DFT results

r²SCAN predicts that TaRhSi in Pnma has a formation enthalpy of -0.89 eV/atom. r²SCAN, for the best-conducting or the mean polarisation gives LuIn3 in Pm-3m a first plasmon energy E$_{p}$ (best-conducting or mean polarisation) of 12.35 eV. r²SCAN+D4 predicts that MoO$_{3}$ (molybdic anhydride) in I4mm has a magnetization M of 0.00 μB per atom. r²SCAN+rVV10 predicts that NbOCl2 in C2 has a minimum principal piezoelectric strain coefficient for a field along the polar axis of -10.1 pC/N, a maximum thickness-shear mode (TSM) coupling k² of 38.3 %, a maximum effective transverse piezoelectric coefficient e$_{31}$,f of 0.95 C/m² and a highest thin-film figure of merit for energy harvesting (e31,f²/ε) of 11.1 GPa. As measured, SnO (P4/nmm) has a density of 6.45 g/cm³ (tetragonal, 298 K). HSE06+D3 gives romarchite (tin(II) oxide) a density ρ of 6.81 g cm⁻³ and a decomposition energy (negative if stable) of 59 meV/atom. r²SCAN gives Ir$_{3}$Pt$_{2}$Be$_{3}$ in P4/mmm an average volume per atom of 11.9 Å³/atom. r²SCAN+rVV10 gives Tl$_{2}$Cr$_{2}$O$_{7}$ (thallous dichromate) in P-1 a calculated band-gap energy of 2.06 eV. r²SCAN+rVV10 gives VSbO4 in Pna21 an average volume per atom of 12.2 Å³/atom. HSE06 gives La$_{3}$SbO$_{6}$ in Cmc2$_{1}$ a calculated band-gap energy of 3.60 eV. r²SCAN+rVV10 gives La$_{5}$Ge$_{3}$N in P6$_{3}$/mcm a decomposition energy (negative if stable) of 21 meV/atom and a DOS at the Fermi level of 0.14 per eV per atom. r²SCAN+rVV10 predicts that Na$_{4}$BaTe$_{2}$ in P2$_{1}$/m has a formation enthalpy of -1.04 eV/atom. r²SCAN gives K$_{6}$CdO$_{4}$ in P6$_{3}$mc a formation enthalpy of -1.26 eV/atom. HSE06 predicts that AgYTe2 in P3m1 has a calculated minimum direct band gap of 2.41 eV. r²SCAN predicts that RuZnH$_{2}$ in R-3m has a magnetization M of 0.00 μB per atom. r²SCAN+rVV10 gives ThCoBi in F-43m an average volume per atom of 23.6 Å³/atom. Boltzmann equation in PET-MAD, on a structure that the potential relaxed and DFT didn't gives NaAg$_{3}$O$_{2}$ in Ibam (temperature: 300) a Tr(κ$_{L}$)/3 at 300 K (BTE, ML interatomic potential) of 2.47 W/m·K, a κ$_{L}$ along the highest-κ$_{L}$ direction (BTE, MLIP, 300 K) of 3.75 W/m·K, a MLIP-BTE phonon thermal conductivity at 300 K, minimised over all directions of 1.49 W/m·K, a κ$_{ph}$ anisotropy ratio (max/min, 300 K, MLFF + BTE) of 2.52, an isotropic average of κ$_{l}$ at 300 K in the absence of isotopic disorder (MLFF-based Boltzmann transport calculation) of 2.49 W/m·K and a mean ratio of phonon linewidth to phonon frequency at 300 K from the Boltzmann equation with MLIP force constants of 2.5 %. HSE06+D3 predicts that α-mercury(II) sulfide has a magnetization M of 0.00 μB per atom. As measured, Ca(N3)2 (Fddd) has a density of 2.2 g/cm³. r²SCAN+rVV10 gives Ca(N3)2 in Fddd a density ρ of 2.28 g cm⁻³, a decomposition energy (negative if stable) of 74 meV/atom and a cohesive energy per atom of 4.69 eV/atom. r²SCAN with independent particles and r²SCAN's gap predicts that Na5As2H in R3m has an ion-clamped dielectric constant within the independent-particle approximation (IPA) of 6.48 and a spread of the absorption onset energy E$_{onset}$ between polarisations of 0.90 eV. r²SCAN+rVV10 gives TlCu$_{3}$Se$_{2}$ in C2/m a density ρ of 7.99 g cm⁻³, a decomposition energy (negative if stable) of 24 meV/atom and a cohesive energy per atom of 3.59 eV/atom. r²SCAN predicts that PaS in Fm-3m has an average volume per atom of 21.0 Å³/atom. r²SCAN predicts that PtGeSe in P2$_{1}$3 (temperature: 300) has a 4ph scattering rate Γ$_{4ph}$ normalised by the total rate for heat-carrying modes at 300 K (BTE with r2SCAN force constants) of 2 %, a phonon mean-free-path at a normalised accumulated thermal conductivity of 0.5 at 300 K (Peierls–Boltzmann equation, r²SCAN) of 138.4 nm and a relative increase in r²SCAN κ$_{lat}$ at T = 300 K on removing phonon-isotope scattering of 3.8 %. r²SCAN with the coupling to phonons gives Zr2CN in R-3m a Sommerfeld constant γ from r2SCAN of 3.50 mJ/(mol K²). r²SCAN+rVV10 gives Cs$_{2}$CrF$_{6}$ in I4/mmm (remark: the magnetic order is undecided) a magnetization M of 0.22 μB per atom.